Calculated properties

According to r²SCAN+rVV10, bis(cyclopentadienyl)cobalt adsorbed on a full inhibitor layer of butanethiol (bound by BuSH → C4H9S* + ½ H2; 6.1 per nm²) on pristine Co(0001) (lateral cell area: 1.47 nm²) has a shortest H(molecule)–H(inhibitor) distance of 2.14 Å, a precursor Co height above the top non-hydrogen atom of the undisturbed layer of 3.8 Å and a q<sub>Bader</sub> of the adsorbed molecule of 0.05 e.
At the r²SCAN+rVV10 level, bis(cyclopentadienyl)dimethylhafnium adsorbed on a full inhibitor layer of butanethiol (bound by BuSH → C4H9S* + ½ H2; 6.1 per nm²), less one molecule per cell, on bare W(110) (1.48 nm² cell) (remark: the reference layer relaxed to a lower form) shows a shortest H(molecule)–H(inhibitor) distance of 2.21 Å, a precursor Hf height above the top non-hydrogen atom of the undisturbed layer of 3.0 Å and a q<sub>Bader</sub> of the adsorbed molecule of 0.01 e.
At the r²SCAN+rVV10 level, bis(ethylcyclopentadienyl)ruthenium adsorbed on a full inhibitor layer of butylsilane (bound by SiH3(nBu) → SiC4H10* + H2; 6.3 per nm²) on pristine Ru(0001) (lateral cell area: 1.57 nm²) (remark: the reference layer relaxed to a lower form) shows a shortest H(molecule)–H(inhibitor) distance of 2.10 Å, a precursor Ru height above the top non-hydrogen atom of the undisturbed layer of 3.7 Å and a q<sub>Bader</sub> of the adsorbed molecule of 0.01 e.
According to r²SCAN+rVV10, trihydrido(trimethylamine)aluminium adsorbed on a full inhibitor layer of butanethiol (bound by BuSH → C4H9S* + ½ H2; 6.1 per nm²) on pristine Cu(111) (lateral cell area: 1.48 nm²) has a shortest H(molecule)–H(inhibitor) distance of 2.35 Å, a precursor Al height above the top non-hydrogen atom of the undisturbed layer of 3.7 Å and a q<sub>Bader</sub> of the adsorbed molecule of 0.01 e.
According to r²SCAN+rVV10, tetrakis(dimethylamido)hafnium adsorbed on a full inhibitor layer of butanoic acid (bound by nPrCOOH + OH* → C4H7O2* + H2O; 5.0 per nm²) on non-crystalline HfO<sub>2</sub> with 6.7 surface OH groups per square nanometer (lateral cell area: 1.19 nm²) (remark: one patch of a glass that a learned potential made) has a shortest H(molecule)–H(inhibitor) distance of 2.31 Å, a precursor Hf height above the top non-hydrogen atom of the undisturbed layer of 2.3 Å and a q<sub>Bader</sub> of the adsorbed molecule of 0.02 e.
According to r²SCAN+rVV10, tricarbonyl(trimethylenemethane)ruthenium adsorbed on a full inhibitor layer of butanethiol (bound by BuSH + OH* → C4H9S* + H2O; 5.8 per nm²), less one molecule per cell, on OH-terminated hexagonal La<sub>2</sub>O<sub>3</sub>(0001) at a coverage of 10.0 OH nm⁻² (lateral cell area: 1.20 nm²) (remark: the slab has a lower form; the surface has many forms, and lower ones may exist) has a shortest H(molecule)–H(inhibitor) distance of 2.23 Å, a precursor Ru height above the top non-hydrogen atom of the undisturbed layer of 1.6 Å and a q<sub>Bader</sub> of the adsorbed molecule of -0.01 e.